Computed values

Formula; Space group; Case; Method; Energy relative to the unstrained cell [meV/atom]; Uniaxial stress, positive in tension [GPa]
HfNb4N5; I4/mmm; -0.75% uniaxial strain along [001]; MACE-MPA-0 (machine-learned potential); 0.774; -2.914
monoclinic Zn2MgO3; Cc; -4.5% axial strain in the [001] direction; rigid-ion Morse (force field); 5.958; -2.474